Computed values

[DFT-LDA] HfTi2AlB (space group P4/mmm) (remark: without LO-TO splitting): ω_max(Γ) = 719 cm-1
[LDA (VWN)] TiCo2Pt (space group P4/mmm), (001) in-plane biaxial strain of -2.25%, no out-of-plane cell relaxation: calculated E_gap = 0.00 eV